Task: estimate the AM05 result for Ru6Y4SiGe9 in No. 1 (dopants on mutually distant sites).
Answer: calculated HOMO-LUMO gap 0.000 eV

Q: What does rVV10 give for the NiPt2 (001) surface in No. 139 (5.5 Å thick)?
A: The electronic density of states near the Fermi level (within about 0.2 eV) is 1.324 states/eV per atom, the spin polarization near the Fermi level is -48.27 %, the maximum atom-resolved spin moment is 0.950 μB and the orbital magnetic moment μ_L of the most magnetic species is 0.048 μB.